formula, functional, remark, result
melt-quenched amorphous W0.4Ni0.3B0.1P0.2, r²SCAN, a learned potential made the glass, Kubo-Greenwood resistivity at 300 K 196 μΩ cm
"glassy SiO2-P2O5-TiO2-B2O3 (19.3 mol% TiO2, 12 mol% P2O5 and 8.4 mol% B2O3, balance SiO2)", r2SCAN with HSE06's shift, a learned potential made the glass, computed Tauc gap 4.782 eV; refractive index at 633 nm 1.598